First-principles data

When BaPbS2 [#166] (uniaxial [11-20] strain of -3%, laterally clamped) is calculated with DFT-PBEsol, the conduction-band effective mass is 0.26 m₀.